Calculated properties

DD-PBE0 predicts that Ba4 O1 S3 (#12) (using the Ra<sub>4</sub>S<sub>3</sub>O cell parameters) has a computed E<sub>gap</sub> of 3.54 eV.
DFT (LDA) gives Cl2 Cs2 Hf1 I4 (#12) a computed E<sub>gap</sub> of 2.17 eV.